Computed values

Formula, System, Method, Remark, Result
(110) slab in vacuum with 10 cation layers cleaved from bulk rock-salt MgO (space group Fm-3m), "2×2 cell, with 1 × (3 O replaced by 2 N) on each face per 50 Å² cell", LDA on r²SCAN+rVV10 geometries, not checked against measurements, "E_surf (mean of both faces, relative to the crystal and free NH3 and H2O at 0 K) 5.0 J/m2; energy relative to the bulk rock salt (Fm-3m) phase and free NH3 and H2O at 0 K 779.5 meV per cation; energy of the substituted film plus released H2O minus that of the bare film plus consumed NH3, per 3 O replaced by 2 N 7.698 eV; unsigned vacuum potential jump ΔV_vac between opposite faces 0.01 eV"
"slab model of the orthorhombic Pca21 HfO2 (111) surface (free-standing, 6 cation layers)", "polar axis: c, cell: 1x2 (90 Å²), adsorbates: OH⁻ (positive face) and H⁺ (negative face), pairs per cell: 2", LDA on r²SCAN+rVV10 geometries, not checked against measurements, "E_surf (mean of both faces, relative to the crystal and free H2O at 0 K) 1.2 J/m2; E − E_ref (ref.: bulk monoclinic P21/c with isolated H2O at 0 K) 320.9 meV per cation; ΔE_bulk of the parent phase relative to the m-phase (P21/c) 48.6 meV per cation; H2O adsorption energy per pair of charges placed on the faces, relative to the clean slab (negative if exothermic) -3.046 eV"